Simulation summary

## hcp Y [P63/mmc]
DFT-r2SCAN results
shear modulus: 28 GPa
Young's modulus: 69 GPa
measured: shear modulus = 25.6 GPa (hexagonal), Young's modulus = 66 GPa

## Ba2AlGe2 [C2/m, No. 12]
DFT-r2SCAN results
shear modulus: 22 GPa
Young's modulus: 54 GPa

## KBaAu2Sb2 [P-3m1]
DFT-r2SCAN results
shear modulus: 19 GPa
Young's modulus: 50 GPa

## Al5Ti3N8 [R-3m, No. 166]
DFT-r2SCAN results
shear modulus: 208 GPa
Young's modulus: 500 GPa

## stannite CZTSe
r2SCAN+rVV10 results
shear modulus: 26 GPa
Young's modulus: 70 GPa

## cryolite-type Na3CuF6
r2SCAN+rVV10 results
shear modulus: 29 GPa
Young's modulus: 74 GPa

## Hg8Cd7RhTe8Se8 [P1]
r2SCAN+rVV10 results
shear modulus: 14 GPa
Young's modulus: 37 GPa

## MoSBr [F-43m, No. 216]
DFT-r2SCAN results
shear modulus: 37 GPa
Young's modulus: 91 GPa

## orthorhombic perovskite lanthanum indate
r2SCAN+rVV10 results
shear modulus: 64 GPa
Young's modulus: 170 GPa

## CoAl5 [I4/mcm, No. 140]
r2SCAN+rVV10 results
shear modulus: 57 GPa
Young's modulus: 146 GPa

## Mg2ZnS3 [Cc, No. 9]
DFT-r2SCAN results
shear modulus: 25 GPa
Young's modulus: 66 GPa

## WBe4Cd3Sn8P16 [I-4, No. 82]
DFT-r2SCAN results
shear modulus: 39 GPa
Young's modulus: 100 GPa

## NiRhSb6 [C2/m, No. 12]
r2SCAN+rVV10 results
shear modulus: 48 GPa
Young's modulus: 123 GPa

## 27R-silicon carbide
DFT-r2SCAN results
shear modulus: 202 GPa
Young's modulus: 468 GPa
measured: SiC (hexagonal (α)): shear modulus = 192 GPa (ceramic, 293 K, high purity, hot-pressed powder); SiC (α (mainly 6H), P63mc): Young's modulus = 410 GPa (ceramic, 99.3% dense, sintered with 3700 ppm B, minor graphite)

## As2Te2Se [R-3m, No. 166]
r2SCAN+rVV10 results
shear modulus: 23 GPa
Young's modulus: 57 GPa

## HgCd4Se4S [Imm2]
r2SCAN+rVV10 results
shear modulus: 14 GPa
Young's modulus: 39 GPa

## NiCoTe2 [P-3m1, No. 164]
DFT-r2SCAN results
shear modulus: 38 GPa
Young's modulus: 96 GPa

## magnesium zirconate [P21/c, No. 14]
DFT-r2SCAN results
shear modulus: 77 GPa
Young's modulus: 198 GPa

## TmFe4B [P6/mmm, No. 191]
DFT-r2SCAN results
shear modulus: 93 GPa
Young's modulus: 232 GPa

## Ag2BeSnSe4 [I-4, No. 82]
r2SCAN+rVV10 results
shear modulus: 16 GPa
Young's modulus: 43 GPa

## Ba2CdB6O12 [R-3, No. 148]
DFT-r2SCAN results
shear modulus: 26 GPa
Young's modulus: 69 GPa

## rubidium hexafluoromanganate(IV) [P63mc, No. 186]
r2SCAN+U results
shear modulus: 13 GPa
Young's modulus: 32 GPa

## Pt4Cu3Ge [P4/mmm, No. 123]
DFT-r2SCAN results
shear modulus: 32 GPa
Young's modulus: 91 GPa

## La4Cu3Sb8 [I-42m, No. 121]
DFT-r2SCAN results
shear modulus: 33 GPa
Young's modulus: 85 GPa